## PdIBr4 (P-1)
r2SCAN+rVV10 results
formation enthalpy: -0.20 eV/atom